{"compound": "C (carbon)", "system": "isolated sheet, +1.6% biaxial strain in its plane", "method": "SCC-DFTB+LJ (tight binding)", "energy relative to the unstrained structure [meV per atom]": 22.35, "avg. in-plane σ2D (tension > 0) [N/m]": 8.101}
{"compound": "monoclinic SiO2 (silicon dioxide)", "space_group": "Cc, No. 9", "system": "-1.2% uniaxial strain along [010]", "method": "PET-OMat-S (machine-learned potential)", "energy relative to the unstrained structure [meV per atom]": 0.402, "tension-positive uniaxial stress [GPa]": -0.690}
{"compound": "cubic Bi1 Br6 Cs2 Tl1", "space_group": "Fm-3m, No. 225", "system": "-2.25% biaxial strain in the (001) plane, other dimensions held", "method": "SevenNet-l3i5+D3(BJ) (machine-learned potential)", "energy relative to the unstrained structure [meV per atom]": 6.555, "mean in-plane stress σ∥ (positive = tensile) [GPa]": -1.211}
{"compound": "L12 FeNi3", "space_group": "Pm-3m, No. 221", "system": "-2% biaxial strain in the (001) plane", "method": "EAM (force field)", "energy relative to the unstrained structure [meV per atom]": 11.79, "mean in-plane stress σ∥ (positive = tensile) [GPa]": -9.926}
{"compound": "rhombohedral Ag1 Al2 Ni1", "space_group": "R3m, No. 160", "system": "+3% biaxial strain in the (0001) plane", "method": "PBEsol", "remark": "doubtful", "energy relative to the unstrained structure [meV per atom]": 15.11}
{"compound": "trigonal Al1 C1 Nb1 Ti1", "space_group": "P-3m1, No. 164", "system": "-0.75% biaxial strain in the (0001) plane", "method": "PET-MAD-S 1.6 (machine-learned potential)", "energy relative to the unstrained structure [meV per atom]": 1.627, "mean in-plane stress σ∥ (positive = tensile) [GPa]": -2.492}
{"compound": "In3NAsSb", "space_group": "P3m1", "system": "+0.8% biaxial strain in the (0001) plane", "method": "LDA", "remark": "doubtful: it includes the strain energy of another functional's geometry", "energy relative to the unstrained structure [meV per atom]": 2.397}
{"compound": "monoclinic Ge1 Hf1 N8 Si2 Sn2", "space_group": "Pm, No. 6", "system": "+1.6% biaxial strain in the (001) plane", "method": "PET-OMAD-S (machine-learned potential)", "energy relative to the unstrained structure [meV per atom]": 4.997, "mean in-plane stress σ∥ (positive = tensile) [GPa]": 3.616}
{"compound": "orthorhombic Ge1 Hg1 Se2", "space_group": "Pmn21, No. 31", "system": "-1.2% biaxial strain in the (001) plane", "method": "PET-MAD-S 1.6+D3(BJ) (machine-learned potential)", "remark": "doubtful: it relaxed to a cell whose proportions differ from the given one's by over 8%", "energy relative to the unstrained structure [meV per atom]": 1.216, "mean in-plane stress σ∥ (positive = tensile) [GPa]": -0.663}
{"compound": "trigonal N2 Sc1 Y1", "space_group": "P3m1, No. 156", "system": "+1% uniaxial strain along [0001]", "method": "PBE", "energy relative to the unstrained structure [meV per atom]": 1.267, "tension-positive uniaxial stress [GPa]": 3.360}
{"compound": "rhombohedral ordered Mg0.5Zn0.5O", "space_group": "R3m, No. 160", "system": "+2.4% biaxial strain in the (0001) plane, other dimensions held", "method": "PBEsol", "energy relative to the unstrained structure [meV per atom]": 12.37, "mean in-plane stress σ∥ (positive = tensile) [GPa]": 6.930}
{"compound": "orthorhombic Al1 Ga3 In2 Sb6", "space_group": "Pmm2, No. 25", "system": "-2.4% biaxial strain in the (100) plane", "method": "PET-MAD-S 1.6 (machine-learned potential)", "energy relative to the unstrained structure [meV per atom]": 10.96, "mean in-plane stress σ∥ (positive = tensile) [GPa]": -2.436}
{"compound": "rutile TiO2", "space_group": "P42/mnm", "system": "+1.5% biaxial strain in the (001) plane, other dimensions held", "method": "Buckingham (force field)", "energy relative to the unstrained structure [meV per atom]": 7.458, "mean in-plane stress σ∥ (positive = tensile) [GPa]": 7.561}
{"compound": "trigonal Bi2 Ge1 Sb2 Te7", "space_group": "P-3m1, No. 164", "system": "+3% uniaxial strain along [11-20], other dimensions held", "method": "rev-vdW-DF2", "energy relative to the unstrained structure [meV per atom]": 6.210, "tension-positive uniaxial stress [GPa]": 2.113}
{"compound": "2H-WSe2", "space_group": "P63/mmc", "system": "-1% biaxial strain in the (0001) plane", "method": "PET-OMat-S+D3(BJ) (machine-learned potential)", "energy relative to the unstrained structure [meV per atom]": 2.811, "mean in-plane stress σ∥ (positive = tensile) [GPa]": -2.298}
{"compound": "2H-copper indium oxide", "system": "-2.4% biaxial strain in the (0001) plane", "method": "r²SCAN+rVV10", "energy relative to the unstrained structure [meV per atom]": 10.45, "mean in-plane stress σ∥ (positive = tensile) [GPa]": -5.322}
{"compound": "PtNiGeSi", "space_group": "P21/m", "system": "+1.5% uniaxial strain along [010]", "method": "PET-MAD-S 1.6 (machine-learned potential)", "energy relative to the unstrained structure [meV per atom]": 1.031, "tension-positive uniaxial stress [GPa]": 1.520}
{"compound": "2H-silicon carbide", "system": "-0.75% biaxial strain in the (0001) plane", "method": "PBEsol", "energy relative to the unstrained structure [meV per atom]": 2.363, "mean in-plane stress σ∥ (positive = tensile) [GPa]": -4.665}
{"compound": "orthorhombic PbSe (lead(II) selenide)", "space_group": "Cmcm, No. 63", "system": "+2.4% uniaxial strain along [100], other dimensions held", "method": "rev-vdW-DF2", "energy relative to the unstrained structure [meV per atom]": 3.908, "tension-positive uniaxial stress [GPa]": 1.810}
{"compound": "tetragonal As2 O1 Sr4", "space_group": "I4/mmm, No. 139", "system": "-1.5% uniaxial strain along [110]", "method": "PET-OMAD-S (machine-learned potential)", "energy relative to the unstrained structure [meV per atom]": 1.678, "tension-positive uniaxial stress [GPa]": -1.338}
{"compound": "monoclinic Co1 Fe6", "space_group": "C2/m, No. 12", "system": "+0.8% biaxial strain in the (001) plane", "method": "PET-OMat-S (machine-learned potential)", "energy relative to the unstrained structure [meV per atom]": 1.431, "mean in-plane stress σ∥ (positive = tensile) [GPa]": 2.473}
{"compound": "Ga2Al3As4Sb", "space_group": "R3m", "system": "+3.6% biaxial strain in the (10-10) plane", "method": "PBE", "energy relative to the unstrained structure [meV per atom]": 23.01, "mean in-plane stress σ∥ (positive = tensile) [GPa]": 3.958}
{"compound": "rhombohedral MgSiO3 (magnesium metasilicate)", "space_group": "R32, No. 155", "system": "+2.4% uniaxial strain along [1-100]", "method": "MACE-MPA-0+D3(BJ) (machine-learned potential)", "energy relative to the unstrained structure [meV per atom]": 4.349, "tension-positive uniaxial stress [GPa]": 6.525}
{"compound": "Pt2NiCu9", "space_group": "P4/mmm", "system": "-2% biaxial strain in the (110) plane", "method": "LDA", "energy relative to the unstrained structure [meV per atom]": 8.909, "mean in-plane stress σ∥ (positive = tensile) [GPa]": -6.328}